Computed values

We ran HISS on interstitial H near the interfaces of HfO₂ over SiO₂ on Si(110) (2.7 Å into the amorphous SiO2 from interface 4, the lower (110) face of Si against SiO2, bonded to 1 O at charge +1, bonded to 1 H at charge -1) (remark: one site in one model; the defect moves or rebonds away from this site; its depth differs with its charge; the same calculation in HSE06 missed its lab check) and found that its transition level above valence band of Si (+1/-1) is 1.13 eV.
We ran HSE06 on a Si dangling bond (backed by three Si, a centre of the Pb family) near the interface of SiO₂ on a Si(001) substrate (model #3) (0.9 angstroms inside the silicon from interface 1) (remark: one site in one model; one charge is only metastable; this method failed its lab check) and found that its transition level above valence band of Si (+1/0) is -0.01 eV, its transition level below conduction band of Si (+1/0) is 1.14 eV, its transition level above valence band of amorphous SiO2 (+1/0) is 3.41 eV and its transition level below conduction band of amorphous SiO2 (+1/0) is 4.06 eV.
When H_i close to the Si(001)–Si₄O₅N₂ boundary (depth of 1.9 Å in amorphous Si₄O₅N₂ from interface 2, 1 N neighbor(s) in charge state +1, 1 Si neighbor(s) in charge state -1) is calculated with HSE06 (remark: one site in one model; a metastable level; its depth differs with its charge; this method missed its lab check), the transition level above valence band of Si (0/-1) is 0.75 eV, the transition level below conduction band of Si (0/-1) is 0.38 eV, the transition level above valence band of amorphous Si4O5N2 (0/-1) is 3.02 eV and the transition level below conduction band of amorphous Si4O5N2 (0/-1) is 2.98 eV.